Computed values

We ran ωB97M-V//ωB97X-D3(BJ) on the gas-phase dissociation V(NMe2)4⁺ → V(NMe2)3 + NMe2⁺ (remark: not checked against measurements; a ground state's spin is unsure; the ion is taken intact, though it has a lower isomer) and found that its dissociation energy at 0 K is 5.59 eV. When a Cr dopant on a Li site (Cr(Li)) in trigonal LiNbO3 (chemical potentials referenced to the elemental phases) is calculated with HSE06 (remark: a hybrid suits this metal reservoir poorly; not checked against measurements), the defect formation energy with EF halfway between the VBM and CBM is -1.56 eV, the q minimizing the formation energy E_f(q) at EF = Eg/2 above the VBM is 2 e, the energy of formation for net charge +4 with the electron chemical potential at the VBM is -9.30 eV, the energy of formation for net charge +3 with the electron chemical potential at the VBM is -8.25 eV, the energy of formation for net charge +2 with the electron chemical potential at the VBM is -6.79 eV and the energy of formation for net charge +1 with the electron chemical potential at the VBM is -2.39 eV.